| crystal | symmetry | system | method | remark | substitution energy [eV] |
|---|---|---|---|---|---|
| Ba₂O₃Zn | #15 | point defect Pt_{Zn}, 1 in every 4 substituted | OFR2 | doubtful: it includes the strain energy of another functional's geometry | 3.1 |
| BaCaMg | C2/m | La substituting for Ca, 1 in 12 | hybrid DFT (HSE06) | - | 0.4 |
| double perovskite Ca₂InO₆Os | - | point defect Al_{In}, 1 in every 4 substituted | DFT (r2SCAN) | not the ground state; doubtful: two programs disagree under PBEsol | -3.1 |
| As₂Rh₅Y₂ | #123 | point defect Ag_{Rh} (14-fold site), 1 in every 20 substituted | hybrid DFT (HSE06) | doubtful: it includes the strain energy of another functional's geometry | 0.3 |
| Ba₂LaNbO₆ | #12 | point defect Ca_{Ba}, 1 in every 6 substituted | DFT (r2SCAN) | - | 0.5 |
| Ti2Ag | I4/mmm | Ir substituting for Ti, 1 in 18 | DFT (PBEsol) | - | -0.6 |
| Cu2CdSiS4 | Pmn21 | Mn substituting for Si, 1 in 4 | MACE-MPA-0+D3(BJ) (machine-learned potential) | - | 0.8 |
| beta-W-type InNb₃ | - | point defect Mo_{Nb}, 1 in every 24 substituted | r2SCAN+rVV10 | - | 0.2 |
| Al₂Mg₃Pt₃ | #193 | point defect In_{Mg}, 1 in every 12 substituted | DFT (r2SCAN) | - | 0.3 |
| PtSe₂Te₂Zr | #156 | point defect Sb_{Se} (next to 3 Zr), 1 in every 8 substituted | rVV10 | - | 1.7 |
| zinc blende GaN | - | point defect Ir_{Ga}, 1 in every 16 substituted | GAM | - | 5.4 |
| C₆Hf₃NbTa₂ | #156 | vanadium atom occupying a Ta lattice site (site 1 of 2), 1 in every 6 substituted | DFT (r2SCAN) | - | 0.8 |